{"formula": "monoclinic KCaBO₃", "sg": "C2/m", "xc": "r²SCAN", "remark": "without LO-TO splitting", "highest phonon wavenumber at q = 0 (without LO–TO splitting) [cm⁻¹]": 1199}
{"formula": "Rb2Te2", "sg": "Immm", "xc": "r2SCAN+rVV10", "theoretical min. direct gap [eV]": 1.29}
{"formula": "orthorhombic disilver tungstate (Ag₂WO₄)", "sg": "Pmn2₁", "xc": "r²SCAN", "net magnetization [μ_B/atom]": 0.00}
{"formula": "Na3Mg", "sg": "Pm-3m", "xc": "linear response in PBEsol", "λe-ph": 0.29}
{"formula": "monoclinic KSbCl₄", "sg": "P2/c", "xc": "HSE06", "theoretical bandgap [eV]": 4.26}
{"formula": "tetragonal cesium iron oxide (CsFeO₂)", "sg": "I-42d", "xc": "r²SCAN", "net magnetization [μ_B/atom]": 0.00}
{"formula": "tetragonal Ba₂ScO₃F", "sg": "I4mm", "xc": "r2SCAN, for one domain at 0 K", "absolute value of the piezoelectric charge constant d33 along the c axis [pC/N]": 11.2}
{"formula": "rhombohedral ordered K₀.₇₅Li₀.₂₅CaBO₃", "sg": "R3", "xc": "r²SCAN", "formation energy [eV/atom]": -2.74}